Computed values

1. Co$_4$CN in Fdd2, No. 43: r2SCAN average nearest-neighbor distance around C (CN = 6) 1.886 angstrom
2. Al$_2$Ti$_8$CN$_3$O$_2$ in Cm, No. 8: r2SCAN average nearest-neighbor distance around C (CN = 6) 2.075 angstrom, average nearest-neighbor distance around N (CN = 6) 2.068 angstrom
3. Ta$_2$Zr$_4$Si$_4$C in C2/m, No. 12: r2SCAN average nearest-neighbor distance around C (CN = 6) 2.343 angstrom, average nearest-neighbor distance around Si (CN = 6) 2.612 angstrom
4. W2MoCrC3N in P1: PBEsol average nearest-neighbor distance around C (CN = 6) 2.149 angstrom